Calculated properties

According to DFT (PBEsol), a Pd<sub>V</sub> center (site 2 of 4) in SrV<sub>4</sub>O<sub>10</sub> (space group P-1, No. 2) (1-in-8 replacement) (remark: doubtful: the moment doesn't fit the electron count, so bands are partly filled on this k-mesh) has a total magnetic moment per cell of 1.668 Bohr magnetons and a maximum site-projected spin moment of 0.406 Bohr magnetons.
At the hybrid DFT (HSE06) level, a Ta<sub>Sn</sub> center in stannite Cu<sub>2</sub>HgSnSe<sub>4</sub> (space group I-42m, No. 121) (1-in-4 replacement) (remark: doubtful) shows a total magnetic moment per cell of 0.000 Bohr magnetons and a maximum site-projected spin moment of 0.000 Bohr magnetons.
According to DFT (r2SCAN), a Ta<sub>Ge</sub> center in stannite Cu<sub>2</sub>HgGeS<sub>4</sub> (1-in-4 replacement) (remark: doubtful) has a total magnetic moment per cell of 0.332 Bohr magnetons and a maximum site-projected spin moment of 0.160 Bohr magnetons.
According to EV93, P substituting for Se (next to 2 Mg and 2 Zn) in Mg3Zn3S4Se2 (space group Cm) (1 in 6) has a total magnetic moment per cell of 0.992 Bohr magnetons and a maximum site-projected spin moment of 0.310 Bohr magnetons.
At the hybrid DFT (HSE06) level, a neutral Pt-on-Se antisite (site 1 of 4) in VPt3Se8 (space group P2/m) (24-atom cell) shows a total magnetic moment per cell of 3.509 Bohr magnetons and a maximum site-projected spin moment of 1.960 Bohr magnetons.
According to r²SCAN+D3(BJ)-ATM, a V<sub>Na</sub> (q = 0) center (8-fold site) in cryolite (Na<sub>3</sub>AlF<sub>6</sub>) (supercell of 40 atoms) has a total magnetic moment per cell of 1 Bohr magnetons and a maximum site-projected spin moment of 0.110 Bohr magnetons.
At the DFT (LDA) level, a Pb<sub>In</sub> center in InAl<sub>3</sub>BAs<sub>5</sub> (space group R3m, No. 160) (1-in-4 replacement) (remark: doubtful) shows a total magnetic moment per cell of 0.008 Bohr magnetons and a maximum site-projected spin moment of 0.001 Bohr magnetons.
At the r²SCAN+rVV10 level, Pb substituting for Ag in Ag3TaSSe3 (space group R3m) (1 in 12) shows a total magnetic moment per cell of 1 Bohr magnetons and a maximum site-projected spin moment of 0.218 Bohr magnetons.